DFT results

formula & symmetry & case & method & remark & surface energy [J/m²] \\
\hline
Al6 La2 Pd1(10$\bar{1}$0) slab & P$\bar{3}$m1, #164 & film thickness 5.2 Å & HISS & doubtful: it includes the strain energy of another functional's geometry & 0.99 \\
Au9 Sn1(100) slab & C2/m, #12 & film thickness 4.7 Å & r2SCAN & - & 0.94 \\
Ti4Mo3 & Cm & (010) surface, 4.7 Å film & optPBE-vdW & doubtful: it includes the strain energy of another functional's geometry & 2.39 \\
I2 K1 Tl1(11$\bar{2}$0) slab & R$\bar{3}$m, #166 & film thickness 4.9 Å & LDA & - & 0.19 \\
monoclinic RhBi$_2$(010) slab & - & film thickness 10.2 Å & r2SCAN & - & 0.76 \\
Rb2CuAuCl2Br4 & I4/mmm & (100) surface, 3.7 Å film & PET-MAD-S 1.6 (machine-learned potential) & - & 0.19 \\
L12 TiPt$_3$(311) slab & - & film thickness 4.7 Å & r2SCAN & - & 2.17 \\
Cs$_2$OsCl$_6$ (cesium hexachloroosmate) & Fm$\bar{3}$m, #225 & (111) face, film thickness 11.7 Å & PBEsol & - & 0.08 \\
Cu2In2Sb & C2/m & (100) surface, 17.2 Å film & r2SCAN & doubtful: it includes the strain energy of another functional's geometry & 0.52 \\
Fe1 Ru2 V5(100) slab & I4/mmm, #139 & film thickness 6.2 Å & SevenNet-0 (machine-learned potential) & - & 2.39 \\
Pb3 S4 Sn1(10$\bar{1}$0) slab & R$\bar{3}$m, #166 & film thickness 6.0 Å & LDA & doubtful: it includes the strain energy of another functional's geometry & 0.52 \\
Cu1 Sn2(100) slab & Pnma, #62 & film thickness 5.3 Å & PBEsol & - & 0.58 \\
Ge3 Y2(001) slab & Immm, #71 & film thickness 4.2 Å & BEEF-vdW & doubtful: it includes the strain energy of another functional's geometry & 1.67 \\
C4 Nb3 W1(11$\bar{2}$0) slab & R$\bar{3}$m, #166 & film thickness 6.3 Å & r2SCAN & - & 2.94 \\
Bi2 Sb2 Te3(11$\bar{2}$0) slab & R$\bar{3}$m, #166 & film thickness 6.6 Å & rSCAN & doubtful: it includes the strain energy of another functional's geometry & 0.36 \\
Ba1 Sr1 Te2(110) slab & P4/mmm, #123 & film thickness 13.6 Å & MACE-MPA-0 (machine-learned potential) & - & 0.25 \\